DFT results

formula  system  functional  remark  result
gas-phase dissociative electron attachment e⁻ + HfMeCl3 → HfCl3⁻ + CH3  -  CCSD(T)//ωB97X-D3(BJ)  not checked against measurements  thermochemical threshold at 0 K 1.89 eV
low-density amorphous structure of InGaZnO4 at 5.24 grams per cubic centimetre  O atom (bonded to 1 In and 2 Ga at 1.84 to 2.11 Å) (the higher in coupling of 2 such), defect-free, melt-quenched sample 1  r²SCAN with semicore states  such values missed their lab check; a learned potential made the glass  C_Q(¹⁷O) 5.10 MHz